Simulation summary

HSE06 hybrid DFT run on Sc3BrCl7 (Cm) finished: calculated band gap in one spin channel = 4.80 eV
r2SCAN meta-GGA run on PtScP (P-6m2) finished: reflectivity at 450 nm = 43 %, reflectivity at 550 nm = 42 %, reflectivity at 633 nm = 40 %, reflectivity at 650 nm = 42 %
r2SCAN meta-GGA run on L12 Ni3Sn (Pm-3m) (remark: metallic, and in good metals electrons carry most of the heat) finished: electronic thermal conductivity κ_e at 300 K estimated using the Wiedemann-Franz law = 20 W m-1 K-1, B/G ratio = 2.17, speed of sound (longitudinal) = 5.56 km s⁻¹, S-wave velocity V_S = 2.97 km s⁻¹, mean acoustic wave velocity = 3.32 km s⁻¹, θ_Debye = 426 K, glass limit of κ_lat = 1.2 W m-1 K-1
r2SCAN+U run on Li2NiPO4F (Pnma) finished: effective density of states in the valence band at 300 K = 1.6e+20 per cm³, separation of the two highest valence bands in the VBM spin channel = 0.00 eV, absolute energy difference between the majority- and minority-spin VBMs = 0.07 eV